* ordered Hf$_{0.5}$Zr$_{0.5}$O$_{2}$ (#2), rhodium on the zirconium site (Rh$_{\mathrm{Zr}}$), an ordered alloy: hybrid DFT (HSE06) (remark: less sure for a partly filled d or f shell; a charge may not be stable; the host's gap may be too narrow) trap level E$_{t}$ − E$_{v}$ (-2/-1) 4.10 eV, trap depth E$_{c}$ − E$_{t}$ (-2/-1) 1.35 eV, trap level E$_{t}$ − E$_{v}$ (-3/-2) 4.23 eV, trap depth E$_{c}$ − E$_{t}$ (-3/-2) 1.22 eV
* SiC (#216), in uniaxial strain normal to (111), lateral lattice held: DFT (r2SCAN) tension-positive in-plane direct stress along [1-10] at the highest stress reached 2.49 GPa, in-plane normal stress σ ⊥ [1-10] at σ$_{max}$ (+ for tension) 2.49 GPa, minimum Si–C distance at maximum stress among atoms that are neighbors in the unstrained crystal 1.9 Å, max. Si-C interatomic distance at max. stress (zero-strain neighbor list) 2.23 Å
* additional F atom in a-Hf$_{41}$Si$_{11}$N$_{48}$, in one cell, at the highest saddle of the easiest endless path, with nearby atoms Hf 2.04, Hf 2.20, Hf 2.27, N 2.31 Å away, without zero-point energy: RPBE on rescaled r2SCAN geometries (remark: not checked against measurements; for H in metallic glasses such barriers are mostly above the measured ones; a learned potential made the glass) permeability activation energy E$_{Φ}$ per atom referenced to F$_{2}$(g) -2.01 eV, diffusion activation energy E$_{D}$ 2.25 eV
* amorphous indium-zinc oxide (1:3 In:Zn), Zn atom (bonded to 6 O at 2.08 to 2.41 Å), defect-free, quenched sample 5: LAK on r2SCAN geometries (remark: such values missed their lab check; a learned potential made the glass) ⁶⁷Zn C_Q 13.2 MHz
* the reaction CHOH* → CH* + OH* on Al-terminated D023-ZrAl3(110): harmonic transition-state theory on optB88-vdW//rev-vdW-DF2 (remark: the same calculation in rev-vdW-DF2 missed its lab check on barriers) log10 of the rate constant of the forward reaction in s⁻¹ at 200 °C 11.0, log10 of the rate constant of the forward reaction in s⁻¹ at 300 °C 11.2, log10 of the rate constant of the forward reaction in s⁻¹ at 400 °C 11.4, log₁₀(k_−1/s⁻¹), reverse step, per site with θ = 1 for each reacting adsorbate, T = 300 °C -8.8
* BN (#216), carbon on the boron site neighboring carbon on the nitrogen site (C$_{\mathrm{B}}$–C$_{\mathrm{N}}$), charge +1, spin 1/2, about Cs symmetry, nucleus: B with 3 N at 1.53 to 1.54 Å and 1 C at 1.72 Å, 1.72 Å from the atom with the most spin: hybrid DFT (HSE06) (remark: in a test radical the isotropic part was over 25% off the all-electron value) smallest-magnitude ¹¹B A-tensor principal component -7.90 MHz, principal ¹¹B hyperfine coupling constant with the second-largest absolute value -8.18 MHz, ¹¹B hyperfine tensor eigenvalue of largest magnitude 27.9 MHz, core-polarization contribution to the ¹¹B isotropic hyperfine coupling constant -11.9 MHz
* amorphous gallium-zinc oxide (1:5 Ga:Zn), O atom (bonded to 1 Ga and 3 Zn; 2.76 Å from the defect) at an O vacancy with one H 2.8 Å away (charge -1; as H on metal; the missing O was bonded to 1 Ga and 2 Zn; the metals nearest to the vacant site are Zn at 1.5 Å, Ga at 1.6 Å, Zn at 1.9 Å, Zn at 3.2 Å and Zn at 3.5 Å): LAK on r2SCAN geometries (remark: such values missed their lab check; a learned potential made the glass; metals trap two of the electrons, and in HSE06 such forms are almost never as stable as charge +1) C_Q (e²qQ/h) of ¹⁷O -4.38 MHz
* dissociation of SiH$_{3}$CH$_{3}$* into CH$_{3}$* and SiH$_{3}$* on the Si-terminated NiSi$_{2}$(111) slab precovered by PF$_{3}$ at 1.7 per nm², 1.15 nm² cell: rev-vdW-DF2 (remark: this method missed its lab check on clean surfaces' barriers; an adsorbed state may be short-lived) activation barrier for the back reaction starting from separately adsorbed products 2.51 eV
* initial complex of SiH$_{2}$I$_{2}$ with Al(CH$_{3}$)$_{2}$Cl on the gas-phase ligand-exchange pathway to SiHClI$_{2}$ + AlH(CH$_{3}$)$_{2}$, singlet: ωB97X-D3(BJ) Al-H internuclear distance for the bond formed in going from reactants to products 3.53 Å, Al-H Mayer bond order (bond formed by the reaction) 0.00
* W substituting for Cu at the Σ5 (310)[001] symmetric tilt grain boundary in fcc Cu, one W atom per 0.20 nm² of boundary, pulled along its normal at 0 K with the lateral lattice held, 40-site bicrystal 3.6 Å across at its narrowest with boundaries 12 Å apart: DFT (r2SCAN) (remark: not checked against measurements) ideal tensile strength change vs. pristine GB 25.3 %
* Ti$_{5}$Si$_{3}$ (#193), bromine interstitial defect (Br$_{\mathrm{i}}$), most stable site, Br next to 6 Ti, Br taken from HBr with release of H2: r2SCAN+rVV10 on rescaled r2SCAN geometries (remark: not checked against measurements) energy of solution ΔE$_{sol}$ (ZPE not included) 0.07 eV, solution energy including r2SCAN zero-point energy 0.08 eV
* initially unpassivated InP(110) with iodine adsorbed to an areal density of 4.1 atoms/nm², reaction HI(g) → I(surface) + 1/2 H2(g), 1.47 nm² cell: RPBE//r2SCAN+rVV10 (remark: r2SCAN+rVV10 missed its lab check on metals; a rebuilt layer, which a real surface needn't reach) coverage-averaged reaction energy, 0 → this coverage -0.86 eV